- CH2CCHCCH/Mo(321) adsorption system: rev-vdW-DF2 d_min(C–Mo), adsorbate C to surface Mo 2.16 Å, r_max(C–H), adsorbate-internal bonds 1.11 Å, longest C–C bond in the adsorbed species 1.46 Å
- bare W(110), reaction Hf(NEtMe)4 → C12H31HfN4* + H* (by C-H scission; Hf(NEtMe)4 = tetrakis(ethylmethylamido)hafnium) at a full inhibitor layer of 3-hexyne (bound by hexyne → C6H9* + ½ H2; 3.4 per nm²), 1.48 nm² cell, gas at 10 Pa: transition-state theory on optB88-vdW//r2SCAN+rVV10 (remark: not checked against measurements; assumes that the H is carried off; with estimated vibrations) log10 of the site-normalized net reaction rate in s⁻¹ at 150 °C, with competing channels neglected -19.5, log10 of the site-normalized net reaction rate in s⁻¹ at 250 °C, with competing channels neglected -17.2, log10 of the site-normalized net reaction rate in s⁻¹ at 350 °C, with competing channels neglected -15.6
- porous OSG low-k dielectric (SiCOH) with Si:CH3 = 3:2 (represented by Si27C18O45H54), one triplet O2 molecule, at the transition state in the bottleneck of one simulation cell, centered 3 Å from the nearest atom of the unperturbed glass, shortest contact O···H 2.84 Å: r2SCAN+rVV10 (remark: the glass is a bond-switching model; the search can miss sites where the gas takes an electron or reacts; a lower path may be missing; the top is approximate, as no saddle converged) harmonic vibrational frequency of the guest's highest mode with the glass atoms frozen 1640 1/cm, ω_harm of the guest (2nd highest mode, fixed host) 50 1/cm, ω_harm of the guest (3rd highest mode, fixed host) 40 1/cm
- Al3Ni2(11-21) surface (space group P-3m1), outer planes as cut: Al/Al/Ni/Al at depths of 0.0/0.6/0.9/1.2 Å, axes: 4.0 × 4.0 × 4.9 Å: RPBE//rev-vdW-DF2 (remark: not checked against measurements) surface energy γ (at mid-range chemical potentials) 1.6 J/m²
- non-crystalline In–Ga–Zn oxide with [In]:[Ga]:[Zn] = 1:3:6, Zn atom (neighbours O at 1.85, 1.88 and 1.91 Å; nearest metal Zn at 3.04 Å; 2.62 Å from the defect) at an O vacancy (charge +2; the missing O was bonded to 1 Ga and 3 Zn; nearest metals Ga at 2.1 Å, Zn at 2.4 Å, Zn at 2.4 Å, Zn at 2.6 Å and Zn at 2.9 Å): LAK on r2SCAN geometries (remark: such values missed their lab check; a learned potential made the glass; includes a lasting rearrangement of the glass) electric quadrupole interaction constant C_Q(⁶⁷Zn) 59.6 MHz, EFG asymmetry parameter η 0.09
- non-crystalline In–Ga–Zn oxide with [In]:[Ga]:[Zn] = 10:1:1, In atom (bonded to 5 O at 2.08 to 2.23 Å) (the lower in coupling of 2 such), melt-quench model no. 4, without defects: LAK on r2SCAN geometries (remark: such values missed their lab check, which had only other elements; a learned potential made the glass) ¹¹⁵In nuclear quadrupole coupling constant (C_Q) -178 MHz
- the gas-phase dissociative electron attachment e⁻ + NbCl5(AsH3) → NbCl5⁻ + AsH3: B2GP-PLYP-D3(BJ)//ωB97X-D3(BJ) (remark: not checked against measurements) thermochemical threshold Eth(0 K) -2.48 eV
- hydroxylated monoclinic HfO2(-111) surface (2.3 terminal OH/nm², 2.3 bridging OH/nm²), surface Hf atom (bonded to 6 O, and to O of the adsorbate; 1.6 Å below the adsorbate-free surface's top heavy atom; one of 2 alike) beside the adsorbed product of the step O-MoO2Cl* + H2O → O-MoO2(OH)* + HCl (earlier: MoO2Cl2 binds at O-H and loses Cl as HCl), surface concentration Γ = 0.76 nm⁻²: r2SCAN ΔSCF on r2SCAN+rVV10 geometries (remark: its lab check passed, but had no case like this; the product may have lower forms; less sure for a transition metal in a compound) Hf 4f7/2 BE shift from the substrate signal 0.15 eV, initial-state contribution to the Hf 4f7/2 core-level shift relative to the substrate peak 0.02 eV, final-state (screening) contribution to the Hf 4f7/2 binding energy shift from the substrate line 0.13 eV
- β-Si3N4, Mg at an interstitial site (Mg(i)), in the lowest-energy configuration along its migration path: r²SCAN (remark: not checked against measurements) relaxation volume for q = +2, EF at the VBM 2.4 Å3, charge-state +2 relaxation volume, Fermi level pinned to the conduction band edge 7.0 Å3
- gas-phase EI fragmentation SiH3(NiPr2) + e⁻ → [NiPr2]⁺ (rearrangement ion) + SiH3 + 2e⁻: B2GP-PLYP-D3(BJ)//ωB97X-D3(BJ) (remark: not checked against measurements) thermochemical threshold Eth(0 K) 8.78 eV
- Si nitride Si-N scission by HF (Si(NH2)2F-NHSiH3 cluster, aqueous phase), 3 added explicit waters, c(etchant) = 1 mol/L, along the associative path: PBE0-D3(BJ)/SMD//B3LYP-D4 (remark: this method missed its lab check) free energy of adduct intermediate IM3 with respect to the isolated reactants at 25 °C -76.4 kJ/mol, ΔG of adduct intermediate IM4 with respect to the separate reactants at 25 °C -35.6 kJ/mol, ΔG(TS5) vs. separated reactants (H transfer, 25 °C) -31.7 kJ/mol, G(fifth intermediate, adduct) − G(separated reactants) at 25 °C -42.1 kJ/mol, relative free energy of TS6 (Si-N scission, 25 °C, isolated reactants = 0) -24.7 kJ/mol, free energy of the product complex with respect to the isolated reactants at 25 °C -100.0 kJ/mol
- initially bare bixbyite In2O3(111), after replacing 1.7 O per nm² by S, 1.78 nm² slab cell: RPBE//r2SCAN+rVV10 ΔE_vac vs. the unmodified surface (referenced to the potential deep in the slab) 0.30 eV
- amorphous Al2O3 with 7.2 F per nm², ligand transfer F* + TiCl4 → Cl* + TiFCl3, which hands Cl to a top Al atom (originally bonded to 2 O and 2 F), 1.11 nm² cell: rev-vdW-DF2//r2SCAN+rVV10 (remark: r2SCAN+rVV10 missed its lab check on barriers; a higher saddle may lie on the way; a lower path may exist; much of the barrier may be the way back from a partly reacted state; one patch of a glass that a learned potential made; the surface is metastable, as it has a lower form) E(TS) − E(adsorbed state) 0.66 eV, ΔETS (relative to the separated reactants) -0.04 eV, activation energy of the reverse reaction, measured from the adsorbed products 0.67 eV, max_(i<j) (Ej − Ei) along the reaction path, including desorption 0.75 eV
- zinc-blende GaAs, Co at the Ga position (CoGa), most stable geometry for each charge state: HSE06 ΔEf (q = -1, EF = E_VBM) at a hydrostatic volume change ΔV/V0 = -1.5% -15 meV, ΔEf (q = -1, EF = E_VBM) at a hydrostatic volume change ΔV/V0 = +1.5% 13 meV, change in defect formation energy at -2% biaxial strain in the (001) plane for charge state -1, with the Fermi level at the VBM -113 meV, change in defect formation energy at +2% biaxial strain in the (001) plane for charge state -1, with the Fermi level at the VBM -125 meV, formation energy relative to the unstrained crystal at -1% strain under [110] uniaxial stress, charge -1, Fermi energy at the valence band edge -66 meV, formation energy relative to the unstrained crystal at +1% strain under [110] uniaxial stress, charge -1, Fermi energy at the valence band edge -30 meV
- amorphous In-Ga-Zn oxide (In:Ga:Zn = 1:3:2), Ga atom (bonded to 4 O; 3.37 Å from the defect) at interstitial H (charge -1; as a hydroxyl; nearest metals Zn at 2.4 Å, In at 2.7 Å, Ga at 2.7 Å, Zn at 2.7 Å and In at 2.8 Å): HSE06 on r2SCAN geometries (remark: such values missed their lab check; a learned potential made the glass; metals trap two of the electrons, and in HSE06 such forms are almost never as stable as charge +1; includes a lasting rearrangement of the glass) ⁷¹Ga quadrupole coupling constant (C_Q) 20.9 MHz
- *SiH2CH3 → *CH3 + *SiH2 on the Si-terminated (111) facet of NiSi2: optB88-vdW//rev-vdW-DF2 (remark: the same calculation in rev-vdW-DF2 missed its lab check) forward barrier Ea,fwd, referenced to the adsorbed reactant 1.42 eV
- SiH3OC(CH3)(CHC(CH3)(O)) on CoSi2(111) terminated by silicon: optB88-vdW//rev-vdW-DF2 (remark: the same calculation in rev-vdW-DF2 missed its lab check on binding energies; a lower, chelated state may have been missed) free energy of adsorption with harmonic vibrational contributions at 200 °C and 10 Pa 0.20 eV, free energy of adsorption with harmonic vibrational contributions at 300 °C and 10 Pa 0.49 eV, free energy of adsorption with harmonic vibrational contributions at 400 °C and 10 Pa 0.79 eV
- wurtzite GaN (space group P63mc), O on N's site, charge +1, C3v symmetry, local vibrational mode: the highest of 2, 2-fold degenerate, in a phonon gap: r²SCAN (remark: its lab check passed, but had no case like this) harmonic wavenumber 434 1/cm, harmonic vibrational frequency with ¹⁸O substituted for ¹⁶O at the defect O atom 412 1/cm
- Al (space group Fm-3m), Mn-F complex (substitutional Mn and off-center substitutional F on two Al sites), separated by 3.32 Å, their lattice sites by 2.82 Å, 1 host atom adjacent to both, 3 Al around F, 108-site supercell: r²SCAN V_rel(pair) − ΣV_rel(isolated defects) 1.3 Å3, largest shift in position of any host atom 0.18 Å, QTAIM atomic charge q(Mn) -0.35 e, closest Mn-Al contact 2.71 Å, displacement of Mn from the ideal lattice site 0.11 Å, QTAIM atomic charge q(F) -1.05 e
- self-diffusion in bulk Cu: RPBE+D4 (remark: the same calculation in r2SCAN missed its lab check) migration barrier of the Cu vacancy 0.82 eV, migration barrier of the Cu self-interstitial 0.16 eV
- dissociative electron ionisation of an isolated SnH3(CF3) molecule into SnH3⁺, neutral CF3 and 2 outgoing electrons: ωB97M-V//ωB97X-D3(BJ) (remark: not checked against measurements) thermochemical threshold Eth(0 K) 10.46 eV
- Pt (space group Fm-3m), Cl at an interstitial site (Cl(i)), lowest-energy site, Cl coordinated by 4 Pt: r²SCAN (remark: run without spin, though r2SCAN would give the crystal moments) QTAIM atomic charge q(Cl) -0.16 e, V_Bader(Cl) 11.4 Å3
- Ca-Ti co-doped wurtzite AlN with 8.33% Ca and 8.33% Ti on the cation sites, (0001) film, equibiaxial strain -3%, one SQS realization (Al40Ca4Ti4N48), single polarization domain: LDA (remark: not checked against measurements) elastic stiffness coefficient c11 (Voigt notation) 367 GPa, elastic stiffness coefficient c12 (Voigt notation) 176 GPa, elastic stiffness coefficient c13 (Voigt notation) 130 GPa, elastic stiffness coefficient c33 (Voigt notation) 362 GPa, elastic stiffness coefficient c44 (Voigt notation) 81 GPa
- orthorhombic Hf0.5Zr0.5O2(100) slab supported on non-crystalline SiO2, Hf atom (bonded to 7 O at 1.93 to 2.26 Å; 2.7 Å from the defect's centre; 1.3 Å into the orthorhombic Hf0.5Zr0.5O2 from the interface) at interstitial H (charge +1; 4.0 Å into the orthorhombic Hf0.5Zr0.5O2 from the interface) in a stack: HSE06 ΔSCF (remark: atoms' shifts narrowly missed their lab check; one small model of the interface; the alloy is an ordered stand-in; the frozen core made Hf's shifts 21% too large in test molecules) EB(Hf 4f, with defect) − EB(Hf 4f, same atom without defect) 0.26 eV